Computed values

Calculations on a sheet of Zn2NBr (+2% biaxial strain in its plane) with PBE (remark: doubtful) yield an ionization energy of 4.46 eV. With PBEsol, we obtain for a 2D sheet of Bi₂Sb₂SeTe₅ (remark: doubtful) an ionization energy of 5.11 eV.